{"compound": "bare (001) surface of C54-TiSi2", "system": "C atom (bonded to 2 F and C) of intact adsorbed hexafluorobutadiene, coverage 0.64 per nm²", "method": "r2SCAN ΔSCF on r2SCAN+rVV10 geometries", "remark": "its lab check passed, but had no case like this; the thin slab distorts; the surface is metastable, as it has a lower form; at best metastable, as a reacted form is lower", "core-level C 1s binding energy (from the Fermi level, calibrated to one measured line) [eV]": 289.15}
{"compound": "Ge(110) surface covered with adsorbed chlorine", "system": "reaction P(SiH3)3(g) + Cl* → P(SiH3)2* + SiH3Cl(g) (exchange with a surface group; the two bonds swap partners) at a surface Ge atom, 1.36 nm² cell", "method": "ωB97M-V//r2SCAN+rVV10", "remark": "not checked against measurements; includes the strain of a crowded layer", "activation barrier (from the adsorbed state) [eV]": 2.39, "transition-state energy (relative to the separated reactants) [eV]": 1.94, "reverse barrier (from the adsorbed products) [eV]": 0.35}
{"compound": "otherwise H-passivated Si(110) surface", "system": "reaction Si2H6(g) → SiH3* + SiH3* (dissociative adsorption) at two bonded surface atoms (bare Ge and bare Ge), 1.25 nm² cell", "method": "HSE06-D3(BJ)//r2SCAN+rVV10", "remark": "not checked against measurements", "adsorption energy before reaction (negative if bound) [eV]": -0.58, "reaction energy (from the separated reactants to the product) [eV]": -2.29}
{"compound": "glassy InGaZnO4", "system": "O atom (bonded to 3 Ga; 3.04 Å from the defect) at interstitial H (charge -1; as a hydroxyl; nearest metals Ga at 2.5 Å, Ga at 2.5 Å, Ga at 2.8 Å, Ga at 2.9 Å and In at 3.0 Å)", "method": "HSE06 on r2SCAN geometries", "remark": "such values missed their lab check; a learned potential made the glass; metals trap two of the electrons, and in HSE06 such forms are almost never as stable as charge +1; includes a lasting rearrangement of the glass", "quadrupole coupling C_Q of ¹⁷O [MHz]": 4.04}
{"compound": "initially clean (100) surface of TiN after 11.2 N per nm² have each been replaced by 2 O", "system": "reaction N(surface) + O2(g) → 2 O(surface) + 1/2 N2(g), 0.71 nm² cell", "method": "r2SCAN+rVV10", "remark": "not checked against measurements; a rebuilt layer, which a real surface needn't reach", "mean reaction energy (from zero up to this coverage) [eV]": -6.33}
{"compound": "gas-phase ion-pair formation e⁻ + Si(OH)2(OEt) → Si(OH)(OEt)⁺ + OH⁻ + e⁻", "method": "r2SCAN-D4//ωB97X-D3(BJ)", "remark": "not checked against measurements", "thermochemical threshold energy at 0 K [eV]": 10.31}
{"compound": "amorphous InZnO_x (In/Zn = 1/5)", "system": "Zn atom (bonded to 4 O; 3.44 Å from the defect) at an O vacancy holding one H (charge -1; as H on metal; the missing O was bonded to 4 Zn; nearest metals Zn at 1.8 Å, Zn at 1.9 Å, Zn at 2.2 Å, Zn at 2.8 Å and Zn at 3.4 Å)", "method": "LAK on r2SCAN geometries", "remark": "such values missed their lab check; a learned potential made the glass; it may ionize in a larger cell; metals trap two of the electrons, and in HSE06 such forms are almost never as stable as charge +1", "quadrupole coupling C_Q of ⁶⁷Zn [MHz]": 22.8}
{"compound": "tetragonal (P42/nmc) ZrO2 with Zn on 3.12% of the cation sites and compensating vacancies on 1.56% of the O sites", "system": "stress-free, one quasi-random Zr31ZnO63 cell", "method": "r2SCAN+rVV10", "remark": "this method missed its lab check", "energy relative to the polar Pca21 phase [meV per formula unit]": 12.3}